ωB97X-D3(BJ) run on gaseous TaF5(CO)⁻, doublet, anion of: carbonylpentafluorotantalum finished: zero-point vibrational energy (ZPVE) = 0.477 eV, harmonic wavenumber of the lowest-frequency vibration = 74 cm-1, highest harmonic frequency ω_max = 2008 cm-1
ωB97X-D3(BJ) run on gaseous BBr3(thf), name: tribromo(tetrahydrofuran)boron finished: zero-point vibrational energy (ZPVE) = 3.472 eV
ωB97X-D3(BJ) run on gaseous Si(nPr)F2⁺, singlet, cation of: difluoro(propyl)silicon finished: zero-point vibrational energy (ZPVE) = 2.750 eV
ωB97X-D3(BJ) run on gaseous NI⁻, quartet, in loosely held pieces, anion of: nitrogen monoiodide finished: zero-point vibrational energy (ZPVE) = 0.006 eV, harmonic wavenumber (ωe) = 103 cm-1
ωB97X-D3(BJ) run on gaseous CuCl(CNMe)⁻, doublet, anion of: chloro(methyl isocyanide)copper finished: zero-point vibrational energy (ZPVE) = 1.265 eV, harmonic wavenumber of the lowest-frequency vibration = 39 cm-1, highest harmonic frequency ω_max = 3093 cm-1
ωB97X-D3(BJ) run on gaseous B(SiH3)3⁺, doublet, rearranged, cation of: tris(silyl)borane finished: zero-point vibrational energy (ZPVE) = 2.130 eV
ωB97X-D3(BJ) run on gaseous WOBr3, name: tribromooxotungsten finished: zero-point vibrational energy (ZPVE) = 0.155 eV, harmonic wavenumber of the lowest-frequency vibration = 41 cm-1, highest harmonic frequency ω_max = 1088 cm-1
ωB97X-D3(BJ) run on gaseous MnF3⁻, sextet, anion of: manganese trifluoride finished: zero-point vibrational energy (ZPVE) = 0.116 eV
ωB97X-D3(BJ) run on gaseous AuMe(CNMe), name: methyl(methyl isocyanide)gold finished: zero-point vibrational energy (ZPVE) = 2.277 eV
ωB97X-D3(BJ) run on gaseous SnF4(OH2), name: aquatetrafluorotin finished: zero-point vibrational energy (ZPVE) = 0.918 eV, harmonic wavenumber of the lowest-frequency vibration = 93 cm-1, highest harmonic frequency ω_max = 3884 cm-1
ωB97X-D3(BJ) run on gaseous Ru(allyl)2(CO)⁺, doublet, cation of: bis(allyl)(carbonyl)ruthenium finished: zero-point vibrational energy (ZPVE) = 4.179 eV
ωB97X-D3(BJ) run on gaseous HfCp2F, name: bis(cyclopentadienyl)fluorohafnium finished: zero-point vibrational energy (ZPVE) = 4.669 eV